{"formula": "antipovite (Cu₅O₂(PO₄)₂)", "xc": "r²SCAN+U+rVV10", "enthalpy of formation [eV/atom]": -1.53}
{"formula": "Mg2Co3O8", "sg": "C2/m", "xc": "r2SCAN", "enthalpy of formation [eV/atom]": -1.69}
{"formula": "CsYHgSe3", "sg": "Cmcm", "xc": "r²SCAN+rVV10", "enthalpy of formation [eV/atom]": -1.47}
{"formula": "YBiTe₃", "sg": "R3m, No. 160", "xc": "r²SCAN+D4", "enthalpy of formation [eV/atom]": -0.95}
{"formula": "YAg8Ga7Te8S8", "sg": "P1", "xc": "HSEsol", "enthalpy of formation [eV/atom]": -0.55}
{"formula": "Ti₈Nb₂Os", "sg": "C2/m, No. 12", "xc": "r2SCAN", "enthalpy of formation [eV/atom]": -0.13}
{"formula": "YHf₃N₄", "sg": "Pm3̄m, No. 221", "xc": "r²SCAN+rVV10", "enthalpy of formation [eV/atom]": -1.94}
{"formula": "KNaTe", "sg": "Pnma, No. 62", "xc": "r²SCAN+rVV10", "enthalpy of formation [eV/atom]": -1.21}
{"formula": "CrP₃O₉", "sg": "P6̄c2, No. 188", "xc": "r²SCAN+U", "enthalpy of formation [eV/atom]": -2.41}
{"formula": "rhombohedral Sb₂Te₃", "sg": "R3̄m, No. 166", "xc": "r²SCAN+rVV10", "enthalpy of formation [eV/atom]": -0.13, "experiment": "formation enthalpy -56.49 kJ/mol, or -0.1171 eV/atom (273 K, metal solution calorimetry)"}
{"formula": "WC-type VN", "xc": "r2SCAN", "enthalpy of formation [eV/atom]": -1.35, "experiment": "VN (B1, Fm-3m): formation enthalpy -217.3 kJ/mol"}
{"formula": "Ni2MnTe3", "sg": "P63/mmc", "xc": "r²SCAN+rVV10", "enthalpy of formation [eV/atom]": -0.26}
{"formula": "Sc₅Zr₃N₈", "sg": "R3̄m, No. 166", "xc": "PBEsol", "enthalpy of formation [eV/atom]": -2.07}
{"formula": "Gd₃Pt₄Zn₄", "sg": "Immm, No. 71", "xc": "r2SCAN", "enthalpy of formation [eV/atom]": -0.94}
{"formula": "SrCaTi₂O₆", "sg": "Amm2, No. 38", "xc": "HSE06", "enthalpy of formation [eV/atom]": -3.26}
{"formula": "Ba3Sn2P4", "sg": "P21/c", "xc": "r2SCAN", "enthalpy of formation [eV/atom]": -0.95}
{"formula": "Ho2V2O7", "sg": "Fd-3m", "xc": "r2SCAN", "enthalpy of formation [eV/atom]": -3.28}
{"formula": "Y₂BeO₄", "sg": "Pnma, No. 62", "xc": "HSE06", "enthalpy of formation [eV/atom]": -3.45}
{"formula": "Hg₂CdTe₂S", "sg": "Imm2, No. 44", "xc": "r²SCAN+rVV10", "enthalpy of formation [eV/atom]": -0.31}
{"formula": "CdIn₄Sb₄Se", "sg": "R3m, No. 160", "xc": "HSE06+D3", "enthalpy of formation [eV/atom]": -0.22}
{"formula": "TaMo2", "sg": "I4/mmm", "xc": "r2SCAN", "enthalpy of formation [eV/atom]": -0.18}
{"formula": "NiAuIn₂", "sg": "P3̄m1, No. 164", "xc": "r2SCAN", "enthalpy of formation [eV/atom]": -0.22}
{"formula": "Sr₃GaO", "sg": "Pm3̄m, No. 221", "xc": "r2SCAN", "enthalpy of formation [eV/atom]": -1.37}
{"formula": "RbAuTe", "sg": "Pmma, No. 51", "xc": "r2SCAN", "enthalpy of formation [eV/atom]": -0.80}
{"formula": "Sr₂ZnO₃", "sg": "C2/c, No. 15", "xc": "HSE06", "enthalpy of formation [eV/atom]": -2.34}
{"formula": "monoclinic Na3YCl6", "sg": "P21/c", "xc": "r²SCAN+rVV10", "enthalpy of formation [eV/atom]": -2.37}
{"formula": "alpha-Zn₃V₂O₈", "xc": "r2SCAN", "enthalpy of formation [eV/atom]": -2.15}
{"formula": "LiAl₃As₂Te₂", "sg": "P4̄m2, No. 115", "xc": "r2SCAN", "enthalpy of formation [eV/atom]": -0.72}
{"formula": "La₂₈CoPd₁₁", "sg": "Cm, No. 8", "xc": "r2SCAN", "enthalpy of formation [eV/atom]": -0.49}
{"formula": "GeSe", "sg": "Cmcm, No. 63", "xc": "r²SCAN+D4", "enthalpy of formation [eV/atom]": -0.17, "experiment": "GeSe (Pnma): formation enthalpy -50.3 kJ/mol (298.15 K, fluorine combustion calorimetry)"}
{"formula": "TiV15O24", "sg": "P1", "xc": "r²SCAN+U", "enthalpy of formation [eV/atom]": -2.56}
{"formula": "Mg₃Ga₂S₆", "sg": "R3, No. 146", "xc": "r2SCAN", "enthalpy of formation [eV/atom]": -1.25}